With harmonic transition-state theory on r2SCAN+rVV10//rev-vdW-DF2, we obtain for the reaction Ru(Me-amd)* → Ru* + Me-amd* on Al/Ru-terminated RuAl(110) (Me-amd: N,N'-dimethylacetamidinate) (remark: the same calculation in rev-vdW-DF2 missed its lab check on barriers; the slab's lower magnetic state isn't used) a log10 of the forward rate constant in s⁻¹ (200 °C) of 3.5, a log10 of the forward rate constant in s⁻¹ (300 °C) of 4.8, a log10 of the forward rate constant in s⁻¹ (400 °C) of 5.8 and a log10 of the backward rate constant in s⁻¹ (300 °C, per site at unit coverages) of 8.0.

Calculations on CH2CCH2* → CH2CCH* + H* on η2-CuAl(001) (Al/Cu-terminated, axis convention b < c < a) with harmonic transition-state theory on rev-vdW-DF2 (remark: this method missed its lab check on barriers) yield a log10 of the forward rate constant in s⁻¹ (200 °C) of -2.9, a log10 of the forward rate constant in s⁻¹ (300 °C) of -0.1, a log10 of the forward rate constant in s⁻¹ (400 °C) of 1.9, a log10 of the backward rate constant in s⁻¹ (300 °C, per site at unit coverages) of 5.9 and a log10 of the reaction probability per collision from the gas (300 °C) of 0.0.

With RPBE on r2SCAN geometries, we obtain for W diffusing by the vacancy mechanism in NiSi2 (nickel disilicide) in Fm-3m (on Ni's site, paired with a vacancy of Ni) (remark: not checked against measurements) a solute-vacancy binding energy (positive if they attract) of 0.19 eV.

With r2SCAN on r2SCAN+rVV10 geometries, we obtain for a surface O atom (bonded to H and 2 Zr, and to Al of the adsorbate; 0.1 Å above the adsorbate-free surface's top heavy atom) beside the adsorbed product of the step O-H* + AlCl3 → O-AlCl2* + HCl on hydroxylated monoclinic ZrO2(001) surface (7.5 bridging OH/nm²) (coverage 0.93 per nm²) (remark: the product may have lower forms) a Bader charge of O (ground state) of -1.41 e and a Bader charge of O (with the core hole, counting its charge) of -0.89 e.

With DFT (r2SCAN), we obtain for Al on As's site in zinc-blende AlAs in F-43m (net spin 3 μB at charge +1 and 2 μB at charge 0) (remark: such values missed their lab check) a relaxation energy (charge +1, from the geometry of charge 0) of 0.26 eV, a Huang Rhys factor (charge +1, from the geometry of charge 0) of 14, an effective phonon energy (charge +1, along the +1/0 configuration coordinate) of 17 meV, a relaxation energy (charge 0, from the geometry of charge +1) of 0.27 eV, a Huang Rhys factor (charge 0, from the geometry of charge +1) of 15 and an effective phonon energy (charge 0, along the +1/0 configuration coordinate) of 17 meV.

With RPBE, we obtain for Cl diffusion along the Σ5(210)[001] STGB in fcc Rh (remark: the same calculation in r2SCAN missed its lab check) an energy of the substitutional Cl above the most stable state of Cl there of 0.00 eV, an energy of the pair of substitutional Cl and a vacancy on Rh sites above the most stable state of Cl there of 0.24 eV and an energy of the Cl interstitial or interstitialcy above the most stable state of Cl there of 0.60 eV.

With DD-PBE0 on HSE06 geometries, we obtain for Al on Hf's site next to a vacancy of O in HfO2 in Pca21 (charge 0, spin 1/2, on the O site with 4 Hf at a mean 2.18 Å, about C1 symmetry, nucleus: Hf with 7 O at 2.06 to 2.25 Å, 3.75 Å from the atom with the most spin) (remark: the electron may be partly the host's own) a net spin on the atom (in its Voronoi cell) of 0.005 electrons.

Calculations on a gain peak (mostly the symmetric C-H stretch of CH3 bonded to Si; the higher in wavenumber of 2 such) in the infrared difference spectrum (after less before, reacting groups only, field normal to the surface, 20 cm-1 line width) of the step O-H* + SiMe3(NMe2) → O-SiMe3* + HNMe2 on hydroxylated bixbyite-type Y2O3(111) (3.1 bridging OH nm⁻²) (1.9 nm² cell) with r2SCAN+rVV10 (remark: not checked against measurements; the product may have lower forms) yield an infrared intensity gained (per cell, as that of one line of the same height) of 2.1 km/mol.